formula & space group & case & theory & remark & result \\
\hline
NaAlTe2 & I4/mcm & (110) surface & band alignment in G0W0 (on r²SCAN's bands) & edges about 1.7 eV deeper on a face of like energy & depth of the G0W0 quasiparticle conduction band edge below the vacuum level 2.34 eV; G₀W₀ band-edge margin for HER at pH 7 1.69 eV; depth of the G₀W₀ valence band maximum below the water oxidation level at pH 7 -0.28 eV; lesser of the water reduction and oxidation margins at pH 7 from G_0W_0 band edges of the most stable face -0.28 eV \\
(110)-oriented ordered Mg$_{0.5}$Cd$_{0.5}$SiP$_{2}$ surface & I$\bar{4}$ & - & G₀W₀@r²SCAN, with the vacuum from r²SCAN & - & depth of the G0W0 quasiparticle conduction band edge below the vacuum level 4.03 eV; IP (G0W0, most stable surface) 6.34 eV \\
(0001)-oriented palmierite-type Sr$_{3}$(PO$_{4}$)$_{2}$ surface & - & - & G₀W₀@r²SCAN, with the vacuum from r²SCAN & - & depth of the G0W0 quasiparticle conduction band edge below the vacuum level -2.34 eV; IP (G0W0, most stable surface) 6.45 eV \\
(110)-oriented Sr$_{2}$MgTeO$_{6}$ surface & C2/m & - & G₀W₀@r²SCAN, with the vacuum from r²SCAN & about 2.2 eV more on a face of like energy & depth of the G0W0 quasiparticle conduction band edge below the vacuum level 0.60 eV; IP (G0W0, most stable surface) 6.21 eV \\
(111)-oriented Sr$_{2}$TiO$_{4}$ surface & Pbam & - & G₀W₀@r²SCAN, with the vacuum from r²SCAN & the crystal distorts in a learned potential & depth of the G0W0 quasiparticle conduction band edge below the vacuum level 0.06 eV; IP (G0W0, most stable surface) 4.79 eV \\